| crystal | functional | remark | base-10 logarithm of the tunnel current density at breakdown [A/cm²] |
|---|---|---|---|
| 10-micron 4H-C film with a doping level of 5E16/cm³ | VASP (PBE) | an upper limit | -20 |
| 1.13 µm of Ga2AsP, doped to 1e15 cm⁻³ | band-to-band tunnelling in the simulated diode, from HSE06-matched PBE bands | an upper limit | -20 |